Q: What does r2SCAN give for monoclinic BaZn2 (C2/m, #12)?
A: The unscreened Drude ħω_p is 2.65 eV, the smallest principal Drude plasma energy ħω_p is 2.09 eV, the lowest plasmon frequency is 9.08 eV, the Q_LSP (−ε′/ε″) at 633 nm is 0.42, the opaque-surface solar absorptance α_sol is 42 % and the visible light transmittance of a 10 nm film is 36 %.

Q: What does r2SCAN give for Au5Bi (Cmmm)?
A: The unscreened Drude ħω_p is 5.98 eV, the smallest principal Drude plasma energy ħω_p is 5.46 eV, the Q_LSP (−ε′/ε″) at 633 nm is 0.74, the opaque-surface solar absorptance α_sol is 30 %, the visible light transmittance of a 10 nm film is 22 % and the spectral width of the indefinite-permittivity range is 0.00 eV.

Q: What does r2SCAN+rVV10 give for Y6Ge2SiTe3 (C2/m)?
A: The unscreened Drude ħω_p is 1.82 eV, the smallest principal Drude plasma energy ħω_p is 1.67 eV, the lowest plasmon frequency is 15.29 eV, the opaque-surface solar absorptance α_sol is 61 %, the visible light transmittance of a 10 nm film is 41 % and the spectral width of the indefinite-permittivity range is 0.00 eV.

Q: What does r2SCAN give for tetragonal LaScGa6 (P4/mmm, #123)?
A: The unscreened Drude ħω_p is 5.95 eV, the lowest plasmon frequency is 13.91 eV, the Q_LSP (−ε′/ε″) at 633 nm is 0.51, the opaque-surface solar absorptance α_sol is 28 %, the visible light transmittance of a 10 nm film is 14 % and the spectral width of the indefinite-permittivity range is 0.00 eV.

Q: What does r2SCAN give for orthorhombic ScMgAg4 (Cmmm, #65)?
A: The unscreened Drude ħω_p is 5.29 eV, the smallest principal Drude plasma energy ħω_p is 5.11 eV, the lowest plasmon frequency is 9.31 eV, the Q_LSP (−ε′/ε″) at 633 nm is 0.16, the opaque-surface solar absorptance α_sol is 40 % and the visible light transmittance of a 10 nm film is 33 %.

Q: What does r2SCAN+rVV10 give for orthorhombic Tm5Sb3 (Pnma, #62)?
A: The unscreened Drude ħω_p is 1.48 eV, the smallest principal Drude plasma energy ħω_p is 1.38 eV, the lowest plasmon frequency is 15.15 eV, the opaque-surface solar absorptance α_sol is 53 %, the visible light transmittance of a 10 nm film is 39 % and the spectral width of the indefinite-permittivity range is 0.00 eV.

Q: What does r2SCAN give for orthorhombic Ca3LaPt2 (Pmc21, #26)?
A: The unscreened Drude ħω_p is 2.08 eV, the smallest principal Drude plasma energy ħω_p is 1.87 eV, the lowest plasmon frequency is 10.45 eV, the Q_LSP (−ε′/ε″) at 633 nm is 0.65, the opaque-surface solar absorptance α_sol is 43 % and the visible light transmittance of a 10 nm film is 44 %.

Task: estimate the r2SCAN result for C15 HfNi2 (Fd-3m, #227).
Answer: unscreened Drude ħω_p 3.16 eV, lowest plasmon frequency 15.93 eV, Q_LSP (−ε′/ε″) at 633 nm 0.53, opaque-surface solar absorptance α_sol 35 %, visible light transmittance of a 10 nm film 19 % and ⟨ε_2^inter⟩ (800–2500 nm) 50

Task: estimate the r2SCAN result for tetragonal MoCoGa (I4mm, #107).
Answer: unscreened Drude ħω_p 4.41 eV, smallest principal Drude plasma energy ħω_p 3.29 eV, lowest plasmon frequency 20.63 eV, opaque-surface solar absorptance α_sol 42 %, visible light transmittance of a 10 nm film 15 % and spectral width of the indefinite-permittivity range 0.00 eV

Task: estimate the r2SCAN+rVV10 result for SrCuSn2Se4 (Cmcm).
Answer: unscreened Drude ħω_p 2.39 eV, smallest principal Drude plasma energy ħω_p 1.91 eV, lowest plasmon frequency 15.09 eV, opaque-surface solar absorptance α_sol 65 %, visible light transmittance of a 10 nm film 43 % and spectral width of the indefinite-permittivity range 0.00 eV

Task: estimate the r2SCAN result for hexagonal DyZnTl (P63/mmc, #194).
Answer: unscreened Drude ħω_p 3.70 eV, smallest principal Drude plasma energy ħω_p 2.55 eV, lowest plasmon frequency 11.91 eV, Q_LSP (−ε′/ε″) at 633 nm 0.18, opaque-surface solar absorptance α_sol 43 % and visible light transmittance of a 10 nm film 30 %

Q: What does r2SCAN give for cubic PtSnGe (F-43m, #216)?
A: The unscreened Drude ħω_p is 5.92 eV, the lowest plasmon frequency is 16.32 eV, the opaque-surface solar absorptance α_sol is 39 %, the visible light transmittance of a 10 nm film is 21 % and the ⟨ε_2^inter⟩ (800–2500 nm) is 27.

Task: estimate the r2SCAN result for cubic Sc2Rh (Fd-3m, #227).
Answer: unscreened Drude ħω_p 1.49 eV, lowest plasmon frequency 10.45 eV, opaque-surface solar absorptance α_sol 43 %, visible light transmittance of a 10 nm film 18 % and ⟨ε_2^inter⟩ (800–2500 nm) 43

Task: estimate the r2SCAN result for tetragonal Zr4ZnGa (P4/mcc, #124).
Answer: unscreened Drude ħω_p 3.23 eV, smallest principal Drude plasma energy ħω_p 2.69 eV, lowest plasmon frequency 16.24 eV, opaque-surface solar absorptance α_sol 40 %, visible light transmittance of a 10 nm film 22 % and spectral width of the indefinite-permittivity range 0.00 eV

Q: What does r2SCAN give for Ta6WMo5 (Immm)?
A: The unscreened Drude ħω_p is 7.63 eV, the smallest principal Drude plasma energy ħω_p is 7.35 eV, the lowest plasmon frequency is 14.93 eV, the Q_LSP (−ε′/ε″) at 633 nm is 0.18, the opaque-surface solar absorptance α_sol is 34 % and the visible light transmittance of a 10 nm film is 27 %.

Q: What does r2SCAN give for hexagonal Ca10Pt7Si3 (P63/mcm, #193)?
A: The unscreened Drude ħω_p is 1.21 eV, the smallest principal Drude plasma energy ħω_p is 1.06 eV, the lowest plasmon frequency is 10.35 eV, the Q_LSP (−ε′/ε″) at 633 nm is 0.51, the opaque-surface solar absorptance α_sol is 44 % and the visible light transmittance of a 10 nm film is 37 %.

Q: What does r2SCAN give for hexagonal MgAgAu6 (P-6m2, #187)?
A: The unscreened Drude ħω_p is 7.48 eV, the smallest principal Drude plasma energy ħω_p is 7.23 eV, the Q_LSP (−ε′/ε″) at 633 nm is 2.7, the opaque-surface solar absorptance α_sol is 20 %, the visible light transmittance of a 10 nm film is 45 % and the spectral width of the indefinite-permittivity range is 0.00 eV.

Task: estimate the r2SCAN result for cubic La2AuZn (Fm-3m, #225).
Answer: unscreened Drude ħω_p 4.88 eV, lowest plasmon frequency 9.92 eV, Q_LSP (−ε′/ε″) at 633 nm 0.22, opaque-surface solar absorptance α_sol 37 %, visible light transmittance of a 10 nm film 25 % and ⟨ε_2^inter⟩ (800–2500 nm) 28

Q: What does r2SCAN give for cubic TiTaVIr (F-43m, #216)?
A: The unscreened Drude ħω_p is 4.22 eV, the lowest plasmon frequency is 14.66 eV, the opaque-surface solar absorptance α_sol is 40 %, the visible light transmittance of a 10 nm film is 14 % and the ⟨ε_2^inter⟩ (800–2500 nm) is 38.

Q: What does r2SCAN give for tetragonal Pt9CuIn2 (P4/mmm, #123)?
A: The unscreened Drude ħω_p is 4.77 eV, the smallest principal Drude plasma energy ħω_p is 4.18 eV, the lowest plasmon frequency is 23.32 eV, the Q_LSP (−ε′/ε″) at 633 nm is 0.35, the opaque-surface solar absorptance α_sol is 33 % and the visible light transmittance of a 10 nm film is 17 %.

Q: What does r2SCAN give for Y2InN (Cmcm)?
A: The unscreened Drude ħω_p is 3.42 eV, the smallest principal Drude plasma energy ħω_p is 2.40 eV, the lowest plasmon frequency is 12.66 eV, the opaque-surface solar absorptance α_sol is 52 %, the visible light transmittance of a 10 nm film is 30 % and the spectral width of the indefinite-permittivity range is 0.00 eV.

Q: What does r2SCAN give for tetragonal ScZn2Ge (P4/mmm, #123)?
A: The unscreened Drude ħω_p is 6.05 eV, the smallest principal Drude plasma energy ħω_p is 5.52 eV, the lowest plasmon frequency is 14.97 eV, the Q_LSP (−ε′/ε″) at 633 nm is 0.10, the opaque-surface solar absorptance α_sol is 36 % and the visible light transmittance of a 10 nm film is 13 %.

Q: What does r2SCAN give for Sc2ZrCu3Al3 (Amm2)?
A: The unscreened Drude ħω_p is 3.18 eV, the smallest principal Drude plasma energy ħω_p is 2.33 eV, the lowest plasmon frequency is 14.92 eV, the Q_LSP (−ε′/ε″) at 633 nm is 0.00, the opaque-surface solar absorptance α_sol is 42 % and the visible light transmittance of a 10 nm film is 22 %.

Task: estimate the r2SCAN result for Hf3Pt12Cu (P4/mmm).
Answer: unscreened Drude ħω_p 3.36 eV, smallest principal Drude plasma energy ħω_p 2.15 eV, opaque-surface solar absorptance α_sol 43 %, visible light transmittance of a 10 nm film 13 %, spectral width of the indefinite-permittivity range 0.00 eV and ⟨ε_2^inter⟩ (800–2500 nm) 29

Q: What does r2SCAN give for tetragonal La2MgAg3Sn4 (P-4m2, #115)?
A: The unscreened Drude ħω_p is 3.79 eV, the smallest principal Drude plasma energy ħω_p is 1.48 eV, the lowest plasmon frequency is 12.15 eV, the opaque-surface solar absorptance α_sol is 44 %, the visible light transmittance of a 10 nm film is 23 % and the spectral width of the indefinite-permittivity range is 0.14 eV.

Q: What does r2SCAN give for orthorhombic Sr3Mg4Au4 (Immm, #71)?
A: The unscreened Drude ħω_p is 3.55 eV, the smallest principal Drude plasma energy ħω_p is 3.14 eV, the lowest plasmon frequency is 8.77 eV, the Q_LSP (−ε′/ε″) at 633 nm is 1.2, the opaque-surface solar absorptance α_sol is 29 % and the visible light transmittance of a 10 nm film is 40 %.

Task: estimate the r2SCAN result for orthorhombic Sr2NiIrIn4 (Amm2, #38).
Answer: unscreened Drude ħω_p 3.88 eV, smallest principal Drude plasma energy ħω_p 3.02 eV, lowest plasmon frequency 11.62 eV, Q_LSP (−ε′/ε″) at 633 nm 0.19, opaque-surface solar absorptance α_sol 42 % and visible light transmittance of a 10 nm film 35 %

Task: estimate the r2SCAN result for cubic MgZn4Sn (F-43m, #216).
Answer: unscreened Drude ħω_p 8.53 eV, lowest plasmon frequency 12.67 eV, Q_LSP (−ε′/ε″) at 633 nm 2.6, opaque-surface solar absorptance α_sol 11 %, visible light transmittance of a 10 nm film 12 % and ⟨ε_2^inter⟩ (800–2500 nm) 97

Q: What does r2SCAN give for orthorhombic Sr3Pt3Sn (Cmcm, #63)?
A: The unscreened Drude ħω_p is 3.17 eV, the smallest principal Drude plasma energy ħω_p is 1.90 eV, the lowest plasmon frequency is 11.13 eV, the Q_LSP (−ε′/ε″) at 633 nm is 0.08, the opaque-surface solar absorptance α_sol is 47 % and the visible light transmittance of a 10 nm film is 41 %.

Q: What does r2SCAN give for hexagonal Hf2CuAl3 (P63/mmc, #194)?
A: The unscreened Drude ħω_p is 3.38 eV, the smallest principal Drude plasma energy ħω_p is 2.92 eV, the lowest plasmon frequency is 17.80 eV, the opaque-surface solar absorptance α_sol is 44 %, the visible light transmittance of a 10 nm film is 21 % and the spectral width of the indefinite-permittivity range is 0.00 eV.

Q: What does r2SCAN give for monoclinic Pd2Pt2Au3 (C2/m, #12)?
A: The unscreened Drude ħω_p is 4.99 eV, the smallest principal Drude plasma energy ħω_p is 4.58 eV, the Q_LSP (−ε′/ε″) at 633 nm is 0.69, the opaque-surface solar absorptance α_sol is 29 %, the visible light transmittance of a 10 nm film is 25 % and the spectral width of the indefinite-permittivity range is 0.00 eV.

Q: What does r2SCAN give for hexagonal Mg5In (P-62m, #189)?
A: The unscreened Drude ħω_p is 7.06 eV, the smallest principal Drude plasma energy ħω_p is 6.85 eV, the lowest plasmon frequency is 11.18 eV, the Q_LSP (−ε′/ε″) at 633 nm is 2.6, the opaque-surface solar absorptance α_sol is 12 % and the visible light transmittance of a 10 nm film is 20 %.